Simulation summary

AgPbCuMn2Te4 [Fmm2]; r2SCAN; calculated density: 5.89 g/cm³; cohesive energy per atom: 3.10 eV/atom
C7H5N3S2 [P1]; PBE+D3; calculated density: 1.41 g/cm³
SnS [Ama2]; rev-vdW-DF2; calculated density: 5.14 g/cm³; signed distance to the hull of all other phases (positive above): 14 meV atom⁻¹; vs measured: SnS (orthorhombic, Pnma): density = 5.22 g/cm³ (298 K)
Cr2SbO6 [P4_2/mnm]; r2SCAN; calculated density: 5.77 g/cm³; signed distance to the hull of all other phases (positive above): 3 meV atom⁻¹; cohesive energy per atom: 4.98 eV/atom; density of states at the Fermi level: 0.26 per eV per atom